Interstitial O in HfZrO4 [Pc] (net spin 0 μB at charge +2 and 1 μB at charge +1, in a metastable form at charge +2) was studied in HSE06 + one-dimensional multiphonon theory (remark: one charge is never the lowest (negative U); one vibration describes it poorly; from an extrapolated curve; such values missed their lab check badly, and real capture can be far faster), where its direct multiphonon-emission cross section for conduction-band electron capture at 300 K, q = +2 equals 1.1e-14 cm², its direct multiphonon-emission cross section for conduction-band electron capture at 150 K, q = +2 equals 1.6e-14 cm², its direct multiphonon-emission cross section for conduction-band electron capture at 450 K, q = +2 equals 9.7e-15 cm², its electron capture coefficient C<sub>n</sub> at 300 K by direct multiphonon capture, initial charge state +2 equals 9.2e-08 cm³/s and its local Arrhenius activation energy of the electron-capture cross-section σ<sub>n</sub> at about 300 K, trap charge +2 before capture equals -0.01 eV. A W<sub>In</sub>-Ga<sub>Zn</sub> pair in IGZO [#10] (ordered cation arrangement, at the In site with 6 O nearest neighbours, mean distance 2.19 Å, net magnetization 1 μB in charge state +3 and 2 μB in charge state +2) was studied in r²SCAN + one-dimensional multiphonon theory with HSE06 coupling (remark: the pair isn't bound at some charges; the repulsion is overstated; such values missed their lab check badly, and real capture can be far faster), where its hole capture cross-section σ<sub>p</sub> at 300 K via direct multiphonon emission, defect charge q = +2 before capture equals 1e-24 cm². B on Si's site next to Se on Si's site in diamond cubic Si [Fd-3m] (net spin 0 μB at charge +1 and 1 μB at charge 0) was studied in r²SCAN + one-dimensional multiphonon theory with HSE06 coupling (remark: from an extrapolated curve; other routes probably dominate; such values missed their lab check badly, and real capture can be far faster), where its direct multiphonon-emission cross section for conduction-band electron capture at 300 K, q = +1 equals 3e-16 cm². Within DD-r²SCAN + one-dimensional multiphonon theory with HSE06 coupling, a V<sub>Ga</sub>-F<sub>O</sub> pair in beta-gallium oxide [#12] (Ga site with 4 O neighbours at a mean 1.84 Å and O site with 3 Ga neighbours at a mean 1.91 Å, magnetic moment 1 μ_B at q = -1 and 0 μ_B at q = -2, metastable configuration at q = -2) (remark: the host also self-traps holes; from an extrapolated curve; other routes probably dominate; such values missed their lab check badly, and real capture can be far faster) is found to have a hole capture cross-section σ<sub>p</sub> at 300 K via direct multiphonon emission, defect charge q = -2 before capture of 1.7e-20 cm².